At the WC level, tetragonal Ti2PbBaO6 (space group I4mm) (remark: doubtful: it includes the strain energy of another functional's geometry) shows an enthalpy of mixing ΔH_mix from the P4mm end members PbTiO3 and BaTiO3 of 1.616 meV/atom.